First-principles data

compound & symmetry & method & cell volume per atom [Å^3/atom] \\
\hline
orthorhombic GeHf$_2$Sn$_2$Zr$_4$ & No. 38 & PBEsol & 21.1 \\